First-principles data

With ωB97M-V//ωB97X-D3(BJ), we obtain for the gas-phase dissociative ionization e⁻ + TaHF2 → TaHF + F⁺ + 2 e⁻ (remark: not checked against measurements; a ground state's spin is unsure) a 0 K thermochemical limit for the reaction of 24.37 eV.
With HSE06 (relaxed in HSE06), we obtain for an O vacancy holding one H in amorphous In-Ga-Zn oxide (In:Ga:Zn = 5:1:3) (remark: a learned potential made the glass; not checked against measurements; leaves out levels buried in the valence band; some of its traps are shallow in r2SCAN, and may ionise in a larger cell) an inter-site standard deviation of the occupied defect-state Kohn-Sham eigenvalue, charge -1 of 0.22 eV.
Calculations on gaseous RhOF2 (name: difluorooxorhodium) with r2SCAN-D4//ωB97X-D3(BJ) (remark: not checked against measurements) yield an ionisation energy (vertical) of 11.14 eV, a vertical electron affinity of 2.11 eV and an adiabatic electron affinity of 2.92 eV.
Calculations on the gas-phase dissociation GaMe(NMe2)2⁻ → GaMe(NMe2)⁻ + NMe2 with ωB97M-V//ωB97X-D3(BJ) (remark: not checked against measurements; the ion is at best metastable) yield an E_diss at 0 K of 1.79 eV.
With HSE06 ΔSCF, we obtain for a Si atom (bonded to 1 H at 1.62 Å, 2 O at 1.70 Å and 2 Si at 2.36 to 2.42 Å; bonded to the added H; 0.6 Å into the Si from the interface) at interstitial H (charge -1; 1.4 Å into the Si from the interface) in a stack of Si(001)–Si4O5N2 interface (remark: atoms' shifts narrowly missed their lab check; one small model of the interface; the frozen core made Si's shifts 12% too large in test molecules) a Si 2p BE shift vs. the same atom without the defect of -1.15 eV.
With r2SCAN+rVV10, we obtain for wurtzite AlN with Sc on 25% of the cation sites, with the dopants confined to every second basal plane (stress-free, Al36Sc12N48 cell) a static dielectric constant perpendicular to c at fixed strain of 9.17 and a static dielectric constant along c at fixed strain of 10.96.
With r2SCAN+rVV10//rev-vdW-DF2, we obtain for adsorbed SiC on Si-terminated tetragonal MoSi2(112) (remark: the same calculation in rev-vdW-DF2 missed its lab check; the surface itself rearranges) a ΔE_form with CH4, SiH4 and H2 gases as the energy reference of 1.61 eV.
With r2SCAN on r2SCAN+rVV10 geometries, we obtain for a surface Ir atom (bonded to H and 9 Ir; level with the adsorbate-free surface's top heavy atom; one of 2 alike) beside reacted SiH(NMe2)3 (split into C6H18N3Si (on Ir) and H (on Ir)) on bare Ir(111) slab (adsorbed at an areal density of 0.98/nm²) (remark: other products may be lower) a ground-state partial charge on Ir from Bader analysis of -0.05 e and a net Bader charge of the core-ionized iridium atom, core-hole charge included of -0.20 e.